Computed values

| formula | symmetry | functional | result |
|---|---|---|---|
| potassium oxopentachloromolybdate(V) (K₂MoOCl₅) | Pnma | r²SCAN+U+rVV10 | Neel temperature 2.0 K; mean field temperature 5.6 K; Curie Weiss temperature -5.3 K; magnon bandwidth 2.9 meV; fastest magnon speed 2.1 km/s; slowest magnon speed 0.57 km/s |
| MnGe₂Cl₆ | C2/m | r²SCAN+U+rVV10 | largest spin moment within a sphere 4.43 μB |
| Y2RuPd | Fm-3m | r2SCAN | mean Bader charge (Y) 1.58 e; mean Bader charge (Ru) -1.72 e; mean Bader charge (Pd) -1.43 e |
| BaAg₂SiSe₂S₂ | Fmm2 | r²SCAN+rVV10 shifted to the HSE06 gap | refractive index at long wavelengths 2.46; electronic permittivity 6.06; refractive index at 589 nm 2.62; birefringence at long wavelengths 0.179; birefringence at 589 nm 0.215; onset of direct absorption at 1 per μm 2.85 eV |
| MgInGaSe₄ | I4̄ | r²SCAN+rVV10 | bulk over shear modulus 2.06; longitudinal sound speed 3.57 km/s; transverse sound speed 1.94 km/s; mean sound speed 2.16 km/s; Debye temperature 215 K; minimum lattice thermal conductivity 0.46 W/(m K) |
| Nb₆MoFe | I4/mmm | r2SCAN | nearest neighbours (Nb–Fe) 2.76 Å; nearest neighbours (Nb–Mo) 2.76 Å; nearest neighbours (Nb–Nb) 2.83 Å |
| Sc2OsZn | P4/mmm | r2SCAN | field gradient Vzz (Sc) 0.39 ×10²¹ V/m²; field gradient's asymmetry (Sc) 0.00; quadrupole coupling size (Sc) 2.07 MHz; highest NQR line (Sc) 0.443 MHz; field gradient Vzz (Zn) -0.52 ×10²¹ V/m²; field gradient's asymmetry (Zn) 0.00 |
| LaRuAsF | P4/nmm | r2SCAN | reflectance (450 nm) 39 %; reflectance (550 nm) 48 %; reflectance (633 nm) 47 %; reflectance (650 nm) 47 % |